We ran optB86b-vdW on r2SCAN geometries on Zn on N's site in Nb2N (P-31m) (the lowest of the inequivalent sites) (remark: not checked against measurements) and found that its Zn impurity formation energy, referenced to bulk Zn and N2 is 6.49 eV.